alpha-quartz SiO2 in P3221, F on O's site next to Ge on Si's site, charge 0, spin 1/2, about C1 symmetry, nucleus: O with 2 Si at 1.61 to 1.62 Å, 2.8 Å from the atom with the most spin / hybrid DFT (HSE06) / isotropic hyperfine parameter a for ¹⁷O: -62.3 MHz / anisotropic part b of the ¹⁷O hyperfine interaction (A∥ = a_iso + 2b): -8.47 MHz / ¹⁷O quadrupolar coupling constant CQ: -5.47 MHz / electric field gradient asymmetry parameter: 0.25 / atomic spin population (Voronoi partitioning): 0.078 electrons / s-projected spin magnetization within the atom's PAW sphere: 0.007 electrons
o-hafnium oxide in Pca21, carbon incorporated on the oxygen sublattice, charge +1, spin 1/2, on the O site with 4 Hf at a mean 2.18 Å, about C1 symmetry, nucleus: O with 3 Hf at 2.04 to 2.22 Å, 2.56 Å from the atom with the most spin / r²SCAN on HSE06 geometries (remark: the electron may be partly the host's own; in a test radical the isotropic part was over 25% off the all-electron value) / isotropic hyperfine parameter a for ¹⁷O: -23.3 MHz / anisotropic part b of the ¹⁷O hyperfine interaction (A∥ = a_iso + 2b): -6.89 MHz
IGZO in P2/m, zinc divacancy, Ga and Zn ordered in rows, charge -1, spin 1/2, about C1 symmetry, nucleus: O with 1 O at 1.31 Å and 1 In at 2.27 Å, part of the defect and with the most spin / DD-PBE0 on HSE06 geometries / isotropic hyperfine parameter a for ¹⁷O: -44.6 MHz / anisotropic part b of the ¹⁷O hyperfine interaction (A∥ = a_iso + 2b): -87.9 MHz / ¹⁷O quadrupolar coupling constant CQ: 15.3 MHz / atomic spin population (Voronoi partitioning): 0.508 electrons
corundum (alumina), complex formed by carbon incorporated on the oxygen sublattice and nitrogen incorporated on the oxygen sublattice, charge +2, spin 1/2, about C1 symmetry, nucleus: O with 4 Al at 1.84 to 1.96 Å, 2.64 Å from the atom with the most spin / PBEsol on HSE06 geometries / isotropic hyperfine parameter a for ¹⁷O: -9.57 MHz / anisotropic part b of the ¹⁷O hyperfine interaction (A∥ = a_iso + 2b): -4.59 MHz / ¹⁷O quadrupolar coupling constant CQ: 2.04 MHz / atomic spin population (Voronoi partitioning): 0.028 electrons